hybrid DFT (HSE06) predicts that C on Ge's site in alpha-quartz GeO2 (space group P3121) (remark: this charge state isn't settled) has a distance from the C atom to its nearest neighbour, O (charge +4) of 1.16 Å, a displacement of the C atom from the lattice site (charge +4) of 1.31 Å, a distance from the C atom to its nearest neighbour, O (charge +3) of 1.27 Å, a displacement of the C atom from the lattice site (charge +3) of 0.65 Å, a distance from the C atom to its nearest neighbour, O (charge +2) of 1.25 Å and a displacement of the C atom from the lattice site (charge +2) of 0.78 Å.
rev-vdW-DF2 predicts that Mo(PF2)(PF3)3(ads) → Mo(PF3)3(ads) + PF2(ads) on Mo(110) (remark: this method missed its lab check) has an activation barrier from the adsorbed reactant of 0.68 eV.
PBEsol on rescaled r2SCAN geometries gives a free-standing 1.82 nm thick (110) film of WSi2 (space group I4/mmm) (8 atomic layers, 300 K, current along [1-10]) (remark: not checked against measurements) a ballistic conductance per width (Fermi level shifted by -0.2 eV) of 8.85 G₀/nm, a ballistic conductance per width (Fermi level shifted by -0.1 eV) of 9.06 G₀/nm, a ballistic conductance per width (Fermi level shifted by +0.1 eV) of 9.52 G₀/nm and a ballistic conductance per width (Fermi level shifted by +0.2 eV) of 9.37 G₀/nm.
DFT-PBEsol predicts that the indium impurity atom on the (111) facet of Pd (space group Fm-3m, cubic) (In adatom at an hcp hollow site on the terrace, unreconstructed vicinal (557) surface, A-type steps, terrace width 13.4 Å, one In per 8.2 Å of step length) has a height above the unrelaxed terrace of 2.14 Å and a shortest In-Pd distance of 2.65 Å.
transition-state theory on r2SCAN+rVV10 gives one Xe atom in non-crystalline SiO2 (bottleneck geometry for a single cell: centre to nearest atom of the empty glass 2.19 Å, ring composition 7 Si and 7 O, shortest guest–glass separation Xe···O 2.71 Å) (remark: not checked against measurements; a learned potential made the glass; uncertain by an order of magnitude or more; a real film may be far more permeable) a log10 of the permeability in mol/(m s Pa) (that cell's, dilute gas, 25 °C) of -59.7, a log10 of the permeability in mol/(m s Pa) (that cell's, dilute gas, 200 °C) of -43.0, a log10 of the permeability in mol/(m s Pa) (that cell's, dilute gas, 400 °C) of -34.6 and a log10 of the permeability in mol/(m s Pa) (that cell's, dilute gas, 900 °C) of -26.0.
hybrid DFT (HSE06) predicts that P on Si's site next to a vacancy of Si in 4H-SiC (space group P63mc) (4H polytype, charge -1, spin 1, on the hexagonal site of Si and the quasi-cubic site of Si, about Cs symmetry, nucleus: C with 4 Si at 1.88 to 1.91 Å, 2.95 Å from the atom with the most spin, mean of 2 alike) has an isotropic ¹³C hyperfine coupling a of 6.58 MHz, an axial ¹³C hyperfine coupling b (A∥ = a + 2b) of 2.66 MHz, a net spin on the atom (in its Voronoi cell) of 0.044 electrons, a net s spin on the atom (in its PAW sphere) of 0.003 electrons and a net p spin on the atom (in its PAW sphere) of 0.027 electrons.
r2SCAN-D4//ωB97X-D3(BJ) predicts that the gas-phase electron-impact dissociative ionization MoOBr + e⁻ → Br⁺ + MoO + 2e⁻ (remark: not checked against measurements) has a thermochemical threshold energy at 0 K of 15.93 eV.
HSE06 ΔSCF on r2SCAN+rVV10 geometries predicts that a surface O atom (bonded to 3 La; level with the surface's top heavy atom; one of 9 alike) of adsorbate-free hexagonal La2O3(0001) (remark: its lab check passed, but had no case like this; the substrate's O line converged slowly; a little less sure, as it converged slowly) has a core-level O 1s binding-energy shift (relative to the substrate's own line) of -0.02 eV.
LAK on r2SCAN geometries predicts that an O atom (bonded to 1 Ga and 3 Zn at 1.85 to 2.09 Å) in a-GaZnO (Ga:Zn = 1:5) (defect-free quenched configuration #1) (remark: such values missed their lab check; a learned potential made the glass) has a quadrupole coupling C_Q of ¹⁷O of 1.34 MHz.
RPBE on rescaled r2SCAN geometries predicts that a free-standing (0001) nanofilm (thickness 0.72 nm) of TaN (space group P-6m2, hexagonal) (5-atomic-layer slab, Ta termination on both surfaces, 300 K, current ∥ [11-20]) (remark: not checked against measurements; functionals differ widely on its moments) has a ballistic conductance per width (Fermi level shifted by -0.2 eV) of 10.6 G₀/nm, a ballistic conductance per width (Fermi level shifted by -0.1 eV) of 9.50 G₀/nm, a ballistic conductance per width (Fermi level shifted by +0.1 eV) of 6.86 G₀/nm and a ballistic conductance per width (Fermi level shifted by +0.2 eV) of 5.51 G₀/nm.
TASK on r2SCAN geometries predicts that the (110) antiphase boundary in InSb (space group F-43m, cubic) (laterally displaced from the ideal geometry, in-plane biaxial strain ε = −2%, periodic faults 30 Å apart) (remark: not checked against measurements) has a calculated band gap narrowing of 0.148 eV, a valence band edge relative to the perfect crystal's of 0.095 eV and a conduction band edge relative to the perfect crystal's of -0.053 eV.
transition-state theory on optB88-vdW//r2SCAN+rVV10 gives the reaction HfCl4 → HfCl3* + Cl* at a full inhibitor layer of 2,2,6,6-tetramethyl-3,5-heptanedione (enol) (bound by Hthd → C11H19O2* + ½ H2; 1.3 per nm²) on clean copper (111) surface (surface cell area 1.48 nm², p = 10 Pa) (remark: not checked against measurements; an unconfirmed saddle; includes a rearrangement of the surface; the inhibitors move aside, over an unknown barrier; with estimated vibrations) a log10 of the net rate per site in s⁻¹, ignoring competing reactions (150 °C) of 4.2, a log10 of the net rate per site in s⁻¹, ignoring competing reactions (250 °C) of 4.1 and a log10 of the net rate per site in s⁻¹, ignoring competing reactions (350 °C) of 4.1.
B2GP-PLYP-D3(BJ)//ωB97X-D3(BJ) gives the gas-phase dissociative ionization e⁻ + Ru(CO)3(PMe3) → Ru(CO)2(PMe3)⁺ + CO + 2 e⁻ (remark: not checked against measurements) a thermochemical threshold energy at 0 K of 8.68 eV.
PBE0-D3(BJ) on r2SCAN+rVV10 geometries gives the reaction Si-CH3 + H2S → Si-SH + CH4 of one molecule with one Si-CH3 bond in hydrogenated amorphous silicon carbonitride (a-SiCN:H, 39 at.% H, Si36N22C28H54 cell) (for one 1.85 Å bond taken as typical, with C (coordinated to 3 H and 1 Si, at 110°, 111° and 111° to the bond) displaced from the attacked Si (coordinated to 1 H, 2 N and 1 C)) (remark: barely checked against measurements; the glass is a bond-switching model; probably about 0.2 eV too low, to judge by coupled cluster on molecules) a transition-state energy (relative to the free gas and the empty glass) of 2.02 eV and an activation barrier (from the molecule's lowest state beside the bond) of 2.52 eV.
B2GP-PLYP-D3(BJ)//ωB97X-D3(BJ) predicts that the vapor-phase elimination of atomic O from F3NO to give NF3 (remark: not checked against measurements) has a bond dissociation energy at 0 K of 2.89 eV.
r2SCAN+rVV10 predicts that a free-standing (111) slab of polar orthorhombic (Pca21) Hf0.5Zr0.5O2 with 3 cation layers (polar axis: c, ordering: alternate Hf and Zr planes, cell area: 45 Å², adsorbed per face: 4 H2O/cell, positive-to-negative face transfer: 1 H⁺/cell) (remark: not checked against measurements) has a polar displacement in the film's middle as a share of the bulk's (along the bulk's direction) of 102 %, a polar displacement of the cations relative to the anions in the film's middle (in-plane magnitude) of 0.232 Å and a polar displacement of the cations relative to the anions in the film's middle (toward the positive face) of 0.180 Å.
transition-state theory on r2SCAN+rVV10 predicts that tetrakis(dimethylamido)titanium adsorbed on a full inhibitor layer of aniline (bound by aniline → C6H6N* + ½ H2; 1.9 per nm²) on clean ruthenium (0001) surface (surface cell area 1.57 nm², p = 10 Pa) (remark: not checked against measurements; with estimated vibrations) has a log10 of the equilibrium fractional coverage by the intact molecule, ignoring reactions (250 °C) of -6.3.
HSE06 on r2SCAN geometries gives an In atom (bonded to 5 O and 1 H; to 6 O without the defect; 2.30 Å from the defect) at an O vacancy holding two H (charge +2; as one H on metal and a hydroxyl; the missing O was bonded to 3 In and 1 Zn; nearest metals Zn at 1.7 Å, In at 2.2 Å, In at 2.3 Å, In at 2.5 Å and Zn at 3.0 Å) in amorphous InGaZnO4 (a-InGaZnO4) (remark: such values missed their lab check, which had only other elements; a learned potential made the glass) a quadrupole coupling C_Q of ¹¹⁵In of 225 MHz.
transition-state theory on r2SCAN+rVV10 gives one HCl molecule in BPSG (Si28B6P4O75 model, Si:B:P = 14:3:2) (bottleneck ring of one model cell (5 Si, 1 B, 1 P, 7 O), center-to-nearest-atom distance 2.22 Å in the undisturbed glass, minimum contact distance 2.19 Å (H···O)) (remark: not checked against measurements; the glass is a bond-switching model; for the intact gas, which may also react with the glass; uncertain by an order of magnitude or more; a real film may be far more permeable) a log10 of the permeability in mol/(m s Pa) (that cell's, dilute gas, 200 °C) of -25.9, a log10 of the permeability in mol/(m s Pa) (that cell's, dilute gas, 400 °C) of -22.7 and a log10 of the permeability in mol/(m s Pa) (that cell's, dilute gas, 900 °C) of -19.4.
scalar-relativistic Hartree-Fock gives a neutral Li atom interacting with a neutral Mn atom in vacuum (ΔE = E_pair − ΣE_atom, lowest electronic state identified) (remark: not checked against measurements) an interaction energy (0.07 Å apart) of 9435.7 eV, an interaction energy (0.1 Å apart) of 5569.3 eV, an interaction energy (0.125 Å apart) of 3919.4 eV, an interaction energy (0.15 Å apart) of 2898.7 eV, an interaction energy (0.2 Å apart) of 1720.4 eV and an interaction energy (0.25 Å apart) of 1081.8 eV.
r2SCAN+rVV10//rev-vdW-DF2 predicts that Al(CH3)ClI(ads) → Al(CH3)Cl(ads) + I(ads) on Al-terminated Al3Ta(110) (remark: this method puts whole depositions too far uphill) has a reaction energy (each species adsorbed separately) of 0.34 eV.
HSE06 (relaxed in HSE06) predicts that N on O's site in amorphous In-Ga-Zn oxide (In:Ga:Zn = 5:1:3) (at an O site originally bonded to In at 2.07 Å, Zn at 2.15 Å, In at 2.23 Å, In at 2.34 Å, Fermi level at the conduction band minimum, against ½N2 and ½O2) (remark: a learned potential made the glass; not checked against measurements, and a related check on crystals missed; one site in one model; may include the glass's own relaxation) has a formation energy (charge +1) of 5.20 eV, a formation energy (charge 0) of 4.47 eV and a formation energy (charge -1) of 4.29 eV.
r2SCAN+rVV10 gives Ir_5/β-Si3N4(10-10), NH2 density 4.5 nm⁻², NH density 4.5 nm⁻² (remark: this method missed its lab check; reactions weren't searched for, so a lower one may exist) an energy of a form that breaks surface bonds, relative to the lowest intact form of -0.77 eV.
RPBE//rev-vdW-DF2 gives the reaction TiNF2* → TiF2* + N* on N/Ti-terminated TiN(100) (remark: this method puts whole depositions too far uphill) a reaction energy (each species adsorbed separately) of 2.65 eV.